First-principles data

Formula & Space group & Theory & Mean density of states in a window of roughly ±0.4 eV centred on E$_{F}$ [states/eV per atom] \\
\hline
MgSc4C2S & P-6m2 & rev-vdW-DF2 & 0.500 \\